Task: estimate the r²SCAN result for the layered hexagonal polymorph of AlN (kept unbuckled) with yttrium on 16.7% of all metal sites (those of one basal plane filled before the adjacent plane is started) (fully relaxed Al40Y8N48 supercell) (remark: not checked against measurements).
Answer: energy relative to the wurtzite phase 246.9 meV per formula unit

Q: What does PBEsol give for AlN in the flat-layer P6_3/mmc-type hexagonal structure (planarity imposed), with Mg on 12.5% and Ti on 12.5% of cation sites (fully relaxed Al36Mg6Ti6N48 supercell, one special quasi-random structure) (remark: not checked against measurements)?
A: The energy relative to the wurtzite phase is 67.3 meV per formula unit.

Q: What does PBEsol give for layered hexagonal (held flat) Ga0.75Sc0.25N with Gd on 12.5% of the cation sites (stress-free, one quasi-random Ga30Sc12Gd6N48 cell) (remark: not checked against measurements)?
A: The energy relative to the wurtzite phase is 177.9 meV per formula unit.

Q: What does PBEsol give for layered hexagonal (held flat) Zn0.67Mg0.33O with uncompensated vacancies on 6.25% of the O sites (fully relaxed Zn32Mg16O45 supercell, one special quasi-random structure) (remark: not checked against measurements)?
A: The energy relative to the wurtzite phase is 68.1 meV per formula unit.

Q: What does HSE06 on r2SCAN+rVV10 geometries give for NaCl-type AlN with 4.17% Mg and 4.17% Si substitution on the cation sublattice (fully relaxed Al44Mg2Si2N48 supercell, one special quasi-random structure) (remark: the same calculation in r2SCAN+rVV10 missed its lab check)?
A: The energy relative to the wurtzite phase is 306.7 meV per formula unit.

Q: What does r2SCAN+rVV10 give for zinc blende GaN doped with 20.8% B on the cation sites (fully relaxed Ga38B10N48 supercell, one special quasi-random structure) (remark: not checked against measurements)?
A: The energy relative to the wurtzite phase is 28.2 meV per formula unit.

Task: estimate the LDA result for indium-doped Al0.83Sc0.17N, hexagonal BN-like polymorph with planarity enforced, 16.7% cation-site doping (fully relaxed Al32Sc8In8N48 supercell, one special quasi-random structure) (remark: not checked against measurements).
Answer: energy relative to the wurtzite phase 181.2 meV per formula unit

Task: estimate the LDA result for lanthanum-doped Ga0.75Sc0.25N, hexagonal BN-like polymorph with planarity enforced, 16.7% cation-site doping (fully relaxed Ga28Sc12La8N48 supercell, one special quasi-random structure) (remark: not checked against measurements).
Answer: energy relative to the wurtzite phase 194.6 meV per formula unit

Task: estimate the PBEsol result for zinc blende GaN doped with 16.7% Y on the cation sites (fully relaxed Ga40Y8N48 supercell, one special quasi-random structure) (remark: not checked against measurements).
Answer: energy relative to the wurtzite phase 43.1 meV per formula unit

Q: What does HSE06 on r2SCAN+rVV10 geometries give for layered hexagonal (held flat) AlN with In on 33.3% of the cation sites (stress-free, one quasi-random Al32In16N48 cell) (remark: not checked against measurements)?
A: The energy relative to the wurtzite phase is 350.6 meV per formula unit.

Q: What does LDA give for AlN in the flat-layer P6_3/mmc-type hexagonal structure (planarity imposed), with Mg on 16.7% and Zr on 16.7% of cation sites (fully relaxed Al32Mg8Zr8N48 supercell, one special quasi-random structure) (remark: not checked against measurements)?
A: The energy relative to the wurtzite phase is 62.5 meV per formula unit.

Q: What does LDA give for Be/O co-substituted zinc-blende AlN with cation-site Be and anion-site O fractions of 8.33% and 8.33% respectively (fully relaxed Al44Be4N44O4 supercell, one special quasi-random structure) (remark: not checked against measurements)?
A: The energy relative to the wurtzite phase is 40.2 meV per formula unit.